PET-OMat-S (machine-learned potential) gives magnesium telluride (P4₂/mnm, #136) a lowest zone-centre optic mode frequency (negative when imaginary) of 19.08 cm-1, an average κ_L at 300 K of 4.348 W m-1 K-1, a 300 K lattice thermal conductivity (LTC) transverse to the c axis of 3.914 W m-1 K-1, a lattice thermal conductivity in the c direction at 300 K of 5.215 W m-1 K-1 and a κ_l,avg (300 K, no isotope scattering) of 4.455 W m-1 K-1.
DFT (PBEsol) gives Al₃B₂N₅ (R3m, #160) a lowest zone-centre optic mode frequency (negative when imaginary) of 130.9 cm-1.
MACE-MPA-0 (machine-learned potential) gives SrLaAgSn (F-43m) a lowest zone-centre optic mode frequency (negative when imaginary) of 60.57 cm-1.
r²SCAN+D3(BJ) gives NbW₂S₄Te₂ (Cm, #8) (P = 4.5 GPa) a lowest zone-centre optic mode frequency (negative when imaginary) of 85.03 cm-1.
PET-MAD-S 1.6 (machine-learned potential) gives CaBeZnTe₃ (P3m1, #156) a lowest zone-centre optic mode frequency (negative when imaginary) of 15.95 cm-1.
DFT (r2SCAN) gives BiGa₂Al₃As₆ (P3m1, #156) (with the lattice vectors of InGa₂Al₃As₆) a lowest zone-centre optic mode frequency (negative when imaginary) of -35.40 cm-1.
GAM predicts that In₂Al₂AsSb₃ (P4̄m2, #115) has a lowest zone-centre optic mode frequency (negative when imaginary) of 47.02 cm-1.
DFT (PBEsol) predicts that Ba₂ScBiO₆ (R3̄, #148) (+1% isotropic strain within the (0001) plane) has a lowest zone-centre optic mode frequency (negative when imaginary) of 44.05 cm-1.